Calculated properties

Formula; Symmetry; Case; Theory; Remark; Result
gas-phase dissociation CoCp(CO)(N2) → CoCp(CO) + N2; -; -; B2GP-PLYP-D3(BJ)//ωB97X-D3(BJ); "not checked against measurements; a ground state's spin is unsure"; bond dissociation energy D_0 1.09 eV
HfO₂ with an amorphous structure; -; reaction Hf-O + HF → Hf-F + H-O of one molecule with one Hf-O bond, at one 2.08 Å bond picked for a low transition state, with the attacked Hf bonded to 6 O, and the leaving O to 3 Hf at angles of 106° and 147° to the bond, before the molecule comes; r2SCAN+rVV10; a learned potential made the glass; "net atomic charge on the attacked Hf (Bader) 2.65 e; net atomic charge of the leaving O from Bader analysis -1.31 e"
hydrolysis of the Si–N bond in the silicon nitride cluster model Si(NHSiH₃)₂(OH)-NHSiH₃ by water in aqueous solution; -; 3 further explicit waters, in pure water, direct path with no adduct; ωB97M-V/SMD//B3LYP-D4; "this method missed its lab check; the change with temperature is unreliable; ωB97M-V's Si-N barriers are far below those from measured etch rates"; "overall free-energy barrier ΔG‡ (80 °C, largest climb from the reactants or any earlier minimum) 109.5 kJ mol⁻¹; base-10 logarithm of the per-bond Eyring rate (s⁻¹) in neat water at 80 °C -3.3; overall free-energy barrier ΔG‡ (160 °C, largest climb from the reactants or any earlier minimum) 123.5 kJ mol⁻¹; base-10 logarithm of the per-bond Eyring rate (s⁻¹) in neat water at 160 °C -1.9"
bare W(100); -; one impact of a neutral 8 eV He atom, incident along the normal, on a line that passes 1.63 Å from W at the top and 1.06 Å from W 1.5 Å below the top, slab at 0 K, depths below the host's highest atom, negative above it; r2SCAN molecular dynamics; one trajectory, not a mean; "distance from the impinging particle to its closest neighbor after 23.4 fs of simulation time 1.43 Å; distance from the impinging particle to its closest neighbor after 26.6 fs of simulation time 1.53 Å; distance from the impinging particle to its closest neighbor after 39.5 fs of simulation time 1.75 Å; distance from the impinging particle to its closest neighbor after 48.3 fs of simulation time 2.36 Å; distance from the impinging particle to its closest neighbor after 52 fs of simulation time 2.79 Å; distance from the impinging particle to its closest neighbor after 59.2 fs of simulation time 3.66 Å"
cyclo-CH(O)CH₂CHCHCHCH adsorbed on Rh(111); -; -; rev-vdW-DF2; -; "q_ads (Bader) -0.52 e; ΔWF on adsorption, 1.01 nm² per adsorbate -1.08 eV; top harmonic vibrational frequency of the adsorbed species 3035 cm-1"
AlMe3 adsorbed on α-quartz SiO2(0001) with 9.7 geminal silanols per nm²; -; coverage 0.70 per nm², intact; HSE06-D3//r2SCAN+rVV10; "the same calculation in r2SCAN+rVV10 missed its lab check; counts from the monomer, though the vapour can be largely dimers"; energy of adsorption, negative when adsorption is favorable -1.01 eV
4H-silicon carbide; -; Rh at an interstitial site, net spin 2 μB at charge +1 and 1 μB at charge 0, in a metastable form at charge +1; HSE; such values missed their lab check; "reorganization energy in charge state +1, from the optimized geometry of charge state 0 0.47 eV; SHR in charge state +1, from the geometry of charge state 0 18; effective phonon energy at charge +1, +1/0 configuration coordinate 22 meV; reorganization energy in charge state 0, from the optimized geometry of charge state +1 0.67 eV; SHR in charge state 0, from the geometry of charge state +1 15; effective phonon energy at charge 0, +1/0 configuration coordinate 41 meV"
the gas-phase reaction Ta(NMe2)5 + H2S → Ta(NMe2)4(SH) + HNMe2; -; -; transition-state theory on r2SCAN-D4//PBE0-D3(BJ); "not checked against measurements; the barrier from the reactants' complex may be much higher"; "common logarithm of the pseudo-unimolecular rate constant in s⁻¹ at 200 °C with the co-reactant at 100 Pa 1.0; common logarithm of the pseudo-unimolecular rate constant in s⁻¹ at 300 °C with the co-reactant at 100 Pa 1.1; common logarithm of the pseudo-unimolecular rate constant in s⁻¹ at 400 °C with the co-reactant at 100 Pa 1.2"
glassy InGaZnO₄; -; In atom (bonded to 6 O at 2.16 to 2.23 Å), defect-free, quenched sample 2; r2SCAN with semicore states; "such values missed their lab check, which had only other elements; a learned potential made the glass; the sign means little, as η is near 1"; QCC C_Q for In-115 -85 MHz
CH₂(ads) → CH(ads) + H(ads) on Ir(111) at a C precoverage of 3.9 nm⁻²; -; 1.03 nm² cell; rev-vdW-DF2; "this method missed its lab check on clean surfaces' barriers; an adsorbed state may be short-lived; the search may have missed a lower arrangement of the layer"; transition-state energy relative to the adsorbed reactant 0.06 eV
180° domain wall on the (213̄0) plane in wurtzite Al₀.₆₃₀Sc₀.₃₇₀N; -; an IDB* with a kink every 2½ cells, whose step moves those kinks, one random arrangement of 216 sites; r2SCAN on r2SCAN+rVV10 geometries; not checked against measurements; σDW 193 mJ/m²
a-Al₂O₃ on a-SiO₂; -; "Si atom (bonded to 3 O at 1.64 to 1.72 Å and 1 Al at 2.58 Å; 1.3 Å from the defect's centre; 0.2 Å into the amorphous SiO2 from the interface) at an O vacancy (charge 0; 0.5 Å into the amorphous SiO2 from the interface) in a stack"; PBEsol ΔSCF on HSE06 geometries; "atoms' shifts narrowly missed their lab check; one small model of the interface; the frozen core made Si's shifts 12% too large in test molecules"; "defect-induced shift in the Si 2p binding energy of the same atom -0.57 eV; contribution of initial-state effects to the silicon 2p XPS shift compared with the same atom without the defect -0.04 eV; Si 2p chemical shift due to final-state effects, relative to the same atom in the defect-free system -0.53 eV"
clean (110) surface of molybdenum; -; "reaction AlEt3 → C6H14Al* + H* (by C-H scission; AlEt3 = triethylaluminium) at a full inhibitor layer of aniline (bound by aniline → C6H6N* + ½ H2; 2.6 per nm²), 1.54 nm² cell"; optB88-vdW//r2SCAN+rVV10; not checked against measurements; "apparent activation energy relative to the separated reactants 0.98 eV; transition-state energy relative to the adsorbed state 2.12 eV; shift of the transition-state energy by the inhibitor, inhibited less uninhibited surface, each at its best site 2.71 eV"
amorphous 3:2:1 indium-gallium-zinc oxide; -; "In atom (bonded to 4 O; to 5 O without the defect; 3.03 Å from the defect) at an O vacancy holding two H (charge +2; as one H on metal and a hydroxyl; the missing O was bonded to 2 In, 1 Ga and 1 Zn; nearest metals Ga at 1.9 Å, Zn at 2.4 Å, In at 2.7 Å, In at 3.0 Å and In at 3.7 Å)"; r²SCAN; "not checked against measurements; a learned potential made the glass; without the cell's charged background, about 0.2 eV higher per unit of positive charge; with the core hole its sign may differ"; "initial-state In 1s core-level binding energy shift relative to the In average in the defect-free film 0.28 eV; change in the atom's initial-state In 1s binding energy on introducing the defect 0.16 eV"
P21/c monoclinic phase of HfO₂ with Sr dopants at 3.12% of cation sites and charge-neutralizing O vacancies at 1.56% of sites; -; clamped to the polar phase's (111) plane at +1% biaxial strain, in its own lowest orientation, one quasi-random Hf31SrO63 cell; r2SCAN+rVV10; -; "density 10.432 g cm⁻³; effective polar phonon frequency 335 cm-1"
a 3-atom Ti cluster on bare MgO(100); -; lowest form found, unreacted with the surface; rev-vdW-DF2; the same calculation in r2SCAN+rVV10 missed its lab check; "energy gain per atom on clustering of isolated adatoms (positive if clustering is favourable) 1.18 eV; E_detach (one atom to an isolated adatom) 1.78 eV; E/atom above the bulk metal 2.42 eV; per-atom atomisation energy of the adsorbed cluster into gas-phase atoms, leaving the clean slab 2.96 eV"
Hf/C co-doped AlN (8.33% Hf on metal sites, 8.33% C on anion sites) constrained to the flat-layered hexagonal geometry; -; stress-free, one quasi-random Al44Hf4C4N44 cell; HSE06 on r2SCAN+rVV10 geometries; this method missed its lab check; calculated bandgap (counting any defect levels) 3.55 eV
Ti(CH₃)Cl₃ on Al-terminated γ-TiAl(110); -; -; detailed balance with unit sticking on rev-vdW-DF2; this method missed its lab check on binding energies; "log10 k_des (s⁻¹) at 200 °C -5.6; log10 k_des (s⁻¹) at 300 °C -1.4; log10 k_des (s⁻¹) at 400 °C 1.5"
beta-gallium oxide; -; defect pair of Si on the Ga site and an O interstitial, in its lowest form at each charge; r²SCAN; not checked against measurements; "P_min (q = +1, EF at VBM), lowest principal value of the elastic dipole tensor Pij (P > 0 for expansion) 1.6 eV; intermediate principal value of the elastic dipole tensor (positive = expansive) for charge state +1, Fermi level at the VBM 5.3 eV; highest principal component of the elastic dipole tensor, P_max (charge state +1, Fermi level at the valence band maximum, positive for expansion of the host) 17.6 eV"
4-atom Rh cluster on the bare RuO₂(110) surface; -; lowest form found, unreacted with the surface; r2SCAN+rVV10; "this method missed its lab check; the slab's magnetism may be an artefact; its magnetic state differs between methods"; "energy gain per atom on clustering of isolated adatoms (positive if clustering is favourable) 1.04 eV; E_detach (one atom to an isolated adatom) 1.63 eV; E/atom above the bulk metal 1.50 eV; per-atom atomisation energy of the adsorbed cluster into gas-phase atoms, leaving the clean slab 4.29 eV; energy to split into supported clusters of 2 and 2 atoms 2.31 eV"
dimerized Si(100) (2×1) with a monolayer of H, one on each dimer atom; -; "surface Si atom (bonded to 3 Si, and to Si of the adsorbate; 0.1 Å above the adsorbate-free surface's top heavy atom) beside the adsorbed product of the step Si-H* + SiMe3(NMe2) → Si-SiMe3* + HNMe2, coverage 0.85 per nm²"; r2SCAN ΔSCF on r2SCAN+rVV10 geometries; "its lab check passed, but had no case like this; the product may have lower forms"; "binding energy Eb of the silicon 2p3/2 level with respect to the vacuum level of the surface without adsorbates (calibrated to one measured line) 103.79 eV; Si 2p3/2 chemical shift referenced to the substrate's own Si 2p3/2 line -0.06 eV; initial-state component of the Si 2p3/2 binding energy shift with respect to the substrate line -0.18 eV; final-state term of ΔEB(Si 2p3/2) relative to the substrate peak 0.12 eV"
amorphous SiBCN with 8% H (modelled as Si28B24N54C8H10); -; reaction Si-N + H2 → Si-H + H-N of one molecule with one Si-N bond, at one 1.97 Å bond picked for a low transition state, with the attacked Si bonded to 4 N, and the leaving N to 1 B and 3 Si at angles of 82°, 106° and 126° to the bond; transition-state theory on r2SCAN+rVV10; "not checked against measurements; the glass is a bond-switching model; no tunnelling or back reaction"; "log10 of the attempt frequency in s⁻¹ at 25 °C, including the zero-point energy factor 9.7; log10 of the attempt frequency in s⁻¹ at 400 °C, including the zero-point energy factor 10.0; log10 of the attempt frequency in s⁻¹ at 900 °C, including the zero-point energy factor 10.0"
alpha-Al2O3; R-3c; interstitial Cu, charge +1, no free-carrier scattering, averaged over directions; HSE06 (partly with r2SCAN force constants) + T-matrix and Boltzmann transport; "the same calculation in r2SCAN missed its lab check on dopants that give free carriers; the defect's scattering is probably a little low"; "defect density required to reduce the lattice thermal conductivity by 10% at 300 K 2.9e+19 cm⁻³; defect density required to reduce the lattice thermal conductivity by 50% at 300 K 4.5e+20 cm⁻³"
Re on W's site beside O on Se's site in free-standing monolayer 2H-WSe2; -; -; HSE; "a charge is only barely stable; such values missed their lab check"; "E(0/-1) - E_VBM 1.98 eV; E_CBM - E(0/-1) 0.10 eV; (0/-1) transition level referenced to vacuum -3.50 eV"
cubic aluminum phosphide; -; Zr on the Al site, charge +1, no free-carrier scattering, 1e20 defects/cm³; PBEsol (partly with r2SCAN force constants) + T-matrix and Boltzmann transport; "the same calculation in r2SCAN missed its lab check on dopants that give free carriers; the defect's scattering is probably a little low; from a small supercell, whose images affect the defect strongly"; "LTC at 300 K with a 20 nm boundary MFP 8.93 W/mK; LTC at 300 K with a 100 nm boundary MFP 16.2 W/mK; LTC at 300 K with a 1000 nm boundary MFP 24.6 W/mK"
Si-O bond breaking by HF in the water-solvated Si(OSiH₃)₂(CH₃)-OSiH₃ cluster model of a low-permittivity organosilicate; -; 3 further explicit waters, etchant at 1 mol/L, associative path; DLPNO-CCSD(T)/CBS//B3LYP-D4 plus ωB97M-V/SMD solvation; "this method missed its lab check; in ωB97M-V/SMD it lies below a neighboring minimum, so is no barrier from that side"; G_rel of transition state 2 (H transfer and Si–O bond rupture, 25 °C, zero at the isolated reactants) 70.5 kJ mol⁻¹
amorphous 1:2:1 indium-gallium-zinc oxide; -; "In atom (with a share of the trapped electrons; neighbours O at 2.09, 2.18, 2.24, 2.33 and 2.39 Å; nearest metal Ga at 2.59 Å; 1.96 Å from the defect) at an O vacancy (charge 0; the missing O was bonded to 1 In, 1 Ga and 1 Zn; nearest metals Ga at 1.6 Å, Zn at 1.8 Å, In at 2.0 Å, Zn at 3.4 Å and Ga at 3.5 Å)"; HSE06 ΔSCF on r2SCAN geometries; "not checked against measurements; a learned potential made the glass"; In 3d XPS binding energy shift vs. the mean over In atoms in the defect-free film -0.16 eV
β-silicon nitride; -; As on the N site, charge +1, spin 1/2, on the N site with 3 Si at a mean 1.73 Å, about C3h symmetry, nucleus: Si with 3 N at 1.70 to 1.71 Å and 1 As at 2.18 Å, 2.18 Å from the atom with the most spin, mean of 3 alike; DD-PBE0 on HSE06 geometries; "this charge is never the stable one; the isotropic part lacks core polarization"; "²⁹Si isotropic hf coupling (Axx + Ayy + Azz)/3 20.3 MHz; anisotropic HF interaction constant b for ²⁹Si (defined by A∥ = a + 2b) 1.10 MHz"
Cu (copper); Fm3̄m, no. 225; Rh_Cu-C_i pair, 108-site supercell, 3.09 Å apart, sharing 3 host neighbours, C beside 6 Cu; r²SCAN; "not checked against measurements; may not be converged with the k-mesh"; binding energy (positive for attraction) -0.020 eV
wurtzite AlN; P63mc; Si on Al's site next to a vacancy of N, charge 0, atom: N with 1 Si at 1.85 Å and 3 Al at 1.91 to 1.93 Å, 1.8 Å from the defect; r²SCAN; the vacancy's electrons may be shared out unevenly; "ground-state Bader charge of N -2.38 e; defect-induced change in the Bader charge on nitrogen 0.02 e"
polar Pca2_1 HfO₂(001) slab between the (110) faces of two molybdenum electrodes shorted together; -; 4 cation planes thick, bcc Mo strained to fit the film, abrupt single-domain model, polarization counted from cubic fluorite, at the interface that the polarization points toward; r2SCAN+rVV10; not checked against measurements; "out-of-plane separation Δz between the film's outermost cations and the electrode's terminating plane 2.57 Å; buckling Δz of the first electrode plane 0.39 Å; Bader charge per unit area of the electrode half nearer the interface -0.27 e/nm²; Bader atomic charge averaged over the film's outermost O atoms -1.26 e; max. height of film O above the film's terminating cation layer 0.84 Å"
SiH₄ on the fluorinated anatase TiO₂(101) surface, terminal F 5.2 nm⁻², bridging F 5.2 nm⁻²; -; coverage 0.86 per nm², intact; r2SCAN+rVV10; -; "E_def(surface) 0.00 eV; adsorbate strain energy (distortion/interaction analysis) 0.00 eV; E_int between the deformed adsorbate and surface -0.19 eV; non-local van der Waals contribution to the adsorption energy -0.13 eV; ΔZPVE upon adsorption 0.03 eV; top harmonic vibrational wavenumber of the adsorbate 2246 cm-1"